DFT results

- TiNbMn4 (P-3m1): DFT (PBEsol) density of electronic states g(E) within roughly 0.4 eV on either side of the Fermi level 1.390 states/eV per atom, G_H 68.66 GPa, isotropic Young's modulus in the Voigt–Reuss–Hill (VRH) scheme 188.9 GPa, elastic stiffness constant C11 343.8 GPa, elastic stiffness constant C12 228.5 GPa, elastic stiffness constant C13 186.9 GPa
- RhAsS (Pca21), Ni substituting for Rh, 1 in 8: r2SCAN meta-GGA calculated largest E_g near the Fermi energy 0.573 eV, calculated energy of the lowest unoccupied state relative to the highest occupied state 0.000 eV; vs observed: undoped RhAsS (phase not stated): band gap = 1.2 eV
- INaO₆Pb₂ (P2₁/c), substitutional N impurity at the O site (NO) (site 3 of 3), on 1 of 24 sublattice sites: r2SCAN meta-GGA substitutional energy 4.7 eV
- Ba₂Bi₂Mg (C2/c), substitutional Na impurity at the Mg site (NaMg), on 1 of 6 sublattice sites: DFT-LDA (remark: doubtful: it includes the strain energy of another functional's geometry) substitutional energy 0.6 eV
- Ba₄CuIrZn₂(112̄0) surface (P6̄m2), 11.1 Å thick film: r2SCAN meta-GGA density of electronic states g(E) within roughly 0.2 eV on either side of the Fermi level 0.655 states/eV per atom
- PdS₆Ta₂ (C2/m): r2SCAN+D3(BJ) mean bond length at the Ta site for 7-fold coordination 2.500 angstrom
- Zr4NbNi5Sn5 (R3m), Ge substituting for Sn (site 5 of 5), 1 in 15: HSE06 hybrid DFT substitutional energy -0.2 eV
- AgAlCd₂O₄(100) surface (I4̄2m), 5.1 Å thick film: HSE12s calculated band gap E_g 2.2 eV
- HfN₆Nb₄Ta (P6̄m2), substitutional Bi impurity at the Nb site (BiNb) (site 1 of 2), doped with 6.25% bismuth: r2SCAN meta-GGA density of electronic states g(E) within roughly 0.4 eV on either side of the Fermi level 0.257 states/eV per atom
- La₂OS₂ (Ibam), neutral S vacancy (VS), pure-element reservoirs, 30-atom supercell: r2SCAN meta-GGA defect formation enthalpy ΔH_f 4.3 eV
- bcc iron, Ta on a lattice site (TaFe), doped with 12.5% tantalum: LDA (VWN) density of electronic states g(E) within roughly 0.4 eV on either side of the Fermi level 0.820 states/eV per atom, spin polarization near the Fermi level 12.17 %, total spin moment m_s of the cell 13.71 μB, max. atomic spin moment m_s 2.349 μB
- In₂MgSr₈(010) surface (Immm), 9.6 Å thick film: optB88-vdW density of electronic states g(E) within roughly 0.2 eV on either side of the Fermi level 0.891 states/eV per atom
- AlIn₂Se₃ (P1), two-dimensional crystal, 1-layer: TM ionization potential (IP) 6.0 eV
- Al₄AuPdY₂(010) surface (Amm2), 4.3 Å thick film: r2SCAN+rVV10 surface energy per unit area 1.7 J/m^2
- Hf₂Se₆Ta, neutral Se vacancy (VSe) (next to 3 Hf) in a sheet, 27 atoms per supercell: rMS-RPBEl (remark: doubtful) density of electronic states g(E) within roughly 0.4 eV on either side of the Fermi level 0.374 states/eV per atom
- BrH₄ILi₂O₂ (Pmm2), neutral antisite I on the Br sublattice (IBr), pure-element reservoirs, 40-atom supercell: DFT-LDA (remark: doubtful: it includes the strain energy of another functional's geometry) defect formation enthalpy ΔH_f 0.3 eV